DFT results

[PET-OMAD-S (machine-learned potential)] CuSiSbS in R3m: elastic stiffness c44 = 20.50 GPa, ν_VRH = 0.303, vL (polycrystal) = 4.707 km/s, transverse acoustic velocity vT in polycrystalline form = 2.503 km/s, θD from the mean sound velocity = 300.6 K
[PBEsol] Sn₃Ge₈Pb in P3m1: elastic stiffness c44 = 25.11 GPa, ν_VRH = 0.269, vL (polycrystal) = 3.992 km/s, transverse acoustic velocity vT in polycrystalline form = 2.246 km/s, θD from the mean sound velocity = 247.7 K
[SevenNet-l3i5 (machine-learned potential)] BaZn₄Ge₂Si in P4/mmm: elastic stiffness c44 = 21.50 GPa, ν_VRH = 0.346, vL (polycrystal) = 3.581 km/s, transverse acoustic velocity vT in polycrystalline form = 1.737 km/s, θD from the mean sound velocity = 212.7 K
[SevenNet-l3i5 (machine-learned potential)] NaInGeO₄ in I-4: elastic stiffness c44 = 27.12 GPa, ν_VRH = 0.319, vL (polycrystal) = 4.114 km/s, transverse acoustic velocity vT in polycrystalline form = 2.121 km/s, θD from the mean sound velocity = 275.7 K
[PET-MAD-S 1.6 (machine-learned potential)] VNbWC₃ in I4mm: elastic stiffness c44 = 78.82 GPa, ν_VRH = 0.289, vL (polycrystal) = 6.760 km/s, transverse acoustic velocity vT in polycrystalline form = 3.684 km/s, θD from the mean sound velocity = 562.4 K
[rVV10] H₂As₂ZrO₆ in P-3: elastic stiffness c44 = 35.27 GPa, frequency of the highest optical mode at Γ in the computed cell = 2212 1/cm, ν_VRH = 0.178
[PET-OMAD-S (machine-learned potential)] CaMgPt₂Al in I-4m2: elastic stiffness c44 = 26.70 GPa, ν_VRH = 0.370, vL (polycrystal) = 3.934 km/s, transverse acoustic velocity vT in polycrystalline form = 1.786 km/s, θD from the mean sound velocity = 223.8 K
[PBEsol] CuAgCdSnS4 in I-4: elastic stiffness c44 = 28.29 GPa, ν_VRH = 0.365, vL (polycrystal) = 4.380 km/s, transverse acoustic velocity vT in polycrystalline form = 2.016 km/s, θD from the mean sound velocity = 240.8 K
[PBEsol] In₅AlSb₃As₃ in P3m1: elastic stiffness c44 = 20.75 GPa, ν_VRH = 0.297, Vickers hardness (empirical model) = 3.516 GPa, vL (polycrystal) = 3.853 km/s, transverse acoustic velocity vT in polycrystalline form = 2.072 km/s, θD from the mean sound velocity = 220.7 K
[SevenNet-l3i5 (machine-learned potential)] CuAlSnS₄ in I-4: elastic stiffness c44 = 30.49 GPa, ν_VRH = 0.275, vL (polycrystal) = 4.335 km/s, transverse acoustic velocity vT in polycrystalline form = 2.417 km/s, θD from the mean sound velocity = 283.9 K
[SevenNet-0 (machine-learned potential)] YZnGa₂ in P4/mmm: elastic stiffness c44 = 33.42 GPa, ν_VRH = 0.317, vL (polycrystal) = 3.924 km/s, transverse acoustic velocity vT in polycrystalline form = 2.032 km/s, θD from the mean sound velocity = 252.3 K
[PET-OMat-S (machine-learned potential)] Au₈Sn in I4/mmm: elastic stiffness c44 = 4.83 GPa, ν_VRH = 0.474, vL (polycrystal) = 2.719 km/s, transverse acoustic velocity vT in polycrystalline form = 0.606 km/s, θD from the mean sound velocity = 77.87 K
[SevenNet-l3i5 (machine-learned potential)] NaAlGeO4 in I-4: elastic stiffness c44 = 36.18 GPa, ν_VRH = 0.265, vL (polycrystal) = 5.356 km/s, transverse acoustic velocity vT in polycrystalline form = 3.030 km/s, θD from the mean sound velocity = 411.1 K
[MACE-MPA-0+D3(BJ) (machine-learned potential)] LiAl₂BiO₆ in R3: elastic stiffness c44 = 78.58 GPa, frequency of the highest optical mode at Γ in the computed cell = 670.5 1/cm, ν_VRH = 0.275, vL (polycrystal) = 6.680 km/s, transverse acoustic velocity vT in polycrystalline form = 3.719 km/s, θD from the mean sound velocity = 569.9 K
[PBEsol] LiTaOsSi in F-43m: elastic stiffness c44 = 144.3 GPa, ν_VRH = 0.297, vL (polycrystal) = 5.361 km/s, transverse acoustic velocity vT in polycrystalline form = 2.882 km/s, θD from the mean sound velocity = 400.8 K
[PBEsol] stannite copper cadmium tin sulfide: elastic stiffness c44 = 33.95 GPa, ν_VRH = 0.348, vL (polycrystal) = 4.718 km/s, transverse acoustic velocity vT in polycrystalline form = 2.276 km/s, θD from the mean sound velocity = 277.1 K